First-principles data

## tetragonal ZnSnAs<sub>2</sub> (zinc tin arsenide) (I-42d), in the ZnSnSb<sub>2</sub> lattice
GGA-PBEsol results
⟨d<sub>NN</sub>⟩: 2.693 Å
avg. NN distance at the As site (4 neighbors): 2.724 Å

## tetragonal BaO (barium oxide) (P4/nmm), in the PbO lattice
PBE+D3(BJ) results
⟨d<sub>NN</sub>⟩: 2.393 Å
avg. NN distance at the Ba site (4 neighbors): 2.393 Å

## tetragonal ThPt<sub>2</sub>Ge<sub>2</sub> (P4/nmm), +2% biaxial (001) strain at constant perpendicular cell length
r²SCAN results
⟨d<sub>NN</sub>⟩: 2.674 Å
minimum first-shell coordination distance d<sub>min</sub> of Pt: 2.485 Å
maximum first-shell bond length around platinum: 2.583 Å

## monoclinic Cr<sub>4</sub>TiVC<sub>4</sub> (C2/m), in the Cr<sub>4</sub>HfVC<sub>4</sub> lattice
GGA-PBE results
⟨d<sub>NN</sub>⟩: 2.000 Å
avg. NN distance at the Ti site (6 neighbors): 2.166 Å

## monoclinic NaBS<sub>2</sub> (sodium metathioborate) (P2<sub>1</sub>/c), +2.25% biaxial (001) strain at constant perpendicular cell length
GGA-PBEsol results
⟨d<sub>NN</sub>⟩: 2.048 Å
minimum first-shell coordination distance d<sub>min</sub> of B: 1.787 Å
maximum first-shell bond length around boron: 1.867 Å

## orthorhombic CaEuAl<sub>8</sub> (Cmmm), in the SrEuAl<sub>8</sub> lattice
GGA-PBE results
⟨d<sub>NN</sub>⟩: 2.769 Å
avg. NN distance at the Ca site (16 neighbors): 3.468 Å

## rhombohedral KInS<sub>2</sub> (R-3m), +1.5% biaxial (0001) strain at constant perpendicular cell length
GGA-PBEsol results
⟨d<sub>NN</sub>⟩: 2.797 Å
minimum first-shell coordination distance d<sub>min</sub> of S: 2.673 Å
maximum first-shell bond length around sulfur: 2.673 Å

## tetragonal ordered BaZr<sub>0.5</sub>Ti<sub>0.5</sub>O<sub>3</sub> (P4mm), -3.6% biaxial (001) strain at constant perpendicular cell length
GGA-PBE results
⟨d<sub>NN</sub>⟩: 2.143 Å
minimum first-shell coordination distance d<sub>min</sub> of Zr: 2.008 Å
maximum first-shell bond length around zirconium: 2.261 Å

## Mg2HgZnS4 (Cm), on the lattice of Mg2HgZnSe4
GGA-PBEsol results
⟨d<sub>NN</sub>⟩: 2.509 Å
avg. NN distance at the S site (4 neighbors): 2.562 Å

## tetragonal K<sub>3</sub>HI<sub>2</sub> (P4/mmm), in the Rb<sub>3</sub>HI<sub>2</sub> lattice
PBE+D3(BJ) results
⟨d<sub>NN</sub>⟩: 3.088 Å
first-shell ⟨d⟩ at the K site: 3.305 Å

## cubic ordered Sr<sub>0.5</sub>Ba<sub>0.5</sub>RuO<sub>3</sub> (Fm-3m), -4.5% biaxial (001) strain at constant perpendicular cell length
GGA-PBE results
⟨d<sub>NN</sub>⟩: 2.089 Å
minimum first-shell coordination distance d<sub>min</sub> of Ru: 1.913 Å
maximum first-shell bond length around ruthenium: 2.003 Å

## cristobalite-like germanium diselenide (I-42d), -2.4% uniaxial deformation along [100], cell otherwise fixed
GGA-PBEsol results
⟨d<sub>NN</sub>⟩: 2.373 Å
minimum first-shell coordination distance d<sub>min</sub> of Ge: 2.371 Å
maximum first-shell bond length around germanium: 2.376 Å